1L-SnSe$_2$ on polar 1L-Ga$_2$Se$_3$ (α-In$_2$Se$_3$ type), 1×1 on 1×1 unit cells, polar layer strained to match, value with its dipole toward SnSe$_2$ minus value with it pointing away by rev-vdW-DF2 (remark: not checked against measurements; rough, as the gap is nearly or fully closed; sensitive to the choice of valence shells) => total-energy change per area, ΔE$_{tot}$/A 1.21 meV/Å^2
1L-GaS on polar 1L-Ga$_2$Te$_3$ (α-In$_2$Se$_3$ type), 2×2/√3×√3 supercell rotated by 30°, polar layer strained to match, change as the dipole flips from pointing away from GaS to pointing toward it by rev-vdW-DF2 (remark: not checked against measurements; sensitive to the choice of valence shells) => total-energy change per area, ΔE$_{tot}$/A 0.69 meV/Å^2